{"formula": "amorphous InGaZnO4 of low density (5.24 g/cm³)", "case": "In atom (neighbours O at 2.07, 2.10, 2.14 and 2.14 Å; nearest metal In at 3.15 Å; 4.55 Å from the defect) at an O vacancy (charge +1; the missing O was bonded to 2 Ga and 1 Zn; nearest metals Zn at 1.8 Å, Ga at 1.8 Å, Ga at 2.8 Å, Ga at 3.7 Å and In at 3.9 Å)", "xc": "r2SCAN", "remark": "not checked against measurements; a learned potential made the glass; this method's Ga and In couplings were 30 to 70% too small in two measured radicals; the isotropic part lacks core polarization; this form is never the stable one in HSE06", "A_iso(¹¹⁵In) [MHz]": 152, "principal value of A(¹¹⁵In) with the smallest magnitude [MHz]": 150, "A_mid(¹¹⁵In) (hyperfine principal value of intermediate magnitude) [MHz]": 150, "A_max(¹¹⁵In) (hyperfine principal value of largest magnitude) [MHz]": 156}